According to DFT (r2SCAN), Hg2AlIn7Sb8Te2 (Pm) has a V/N of 34.7 Å³/atom.

According to PBEsol+DMFT, Ru2CoPtAl4 (Cmmm) has a long-time d-shell moment in the paramagnet (maximum over sites) of 0.230 μ_B and a largest instantaneous d-shell magnetic moment of 1.360 μ_B.

According to DFT (PBEsol), a neutral boron interstitial defect in RhIn2 (I4/mcm) (24 atoms/cell) has a near-Fermi-level density of states (DOS, window half-width ≈ 0.4 eV) of 0.466 states/eV per atom.

According to N12, a neutral Cs interstitial in Cs2KMoF6 (Fm-3m) (30-atom cell) has a total spin magnetic moment of the cell of 8 μ_B and a largest on-site spin moment of 2.490 μ_B.